Calculated properties

1. hexagonal Hf1 S2 (P6_3/mmc): r2SCAN+D4 B0 39 GPa [measured: Hf1 S2 (P-3m1): bulk modulus = 31.9 GPa]
2. rhombohedral Cl2 Na1 Tl1 (R-3m): r2SCAN+rVV10 B0 26 GPa
3. orthorhombic Ag1 Al1 F5 In1 O1 (Imma): r2SCAN+rVV10 B0 64 GPa
4. tetragonal As2 Cs1 Zn2 (I4/mmm): r2SCAN meta-GGA B0 34 GPa
5. tetragonal H16 N4 Nb1 O12 W3 (I-4m2): r2SCAN meta-GGA B0 212 GPa
6. InSiAs (Imm2): r2SCAN+rVV10 B0 68 GPa
7. HfTi3W2Al2 (Pn-3m): r2SCAN meta-GGA B0 162 GPa
8. Ti3Co2Cu2Sb4 (P-4m2): r2SCAN meta-GGA B0 119 GPa
9. Na2SbAsSeS3 (P1): r2SCAN+rVV10 B0 22 GPa
10. ZnBeIn4S8 (F-43m): r2SCAN meta-GGA B0 80 GPa
11. orthorhombic Bi6 Ca4 O13 (Amm2): r2SCAN meta-GGA B0 64 GPa
12. cubic Mg7 O8 V1 (Fm-3m): r2SCAN+U B0 169 GPa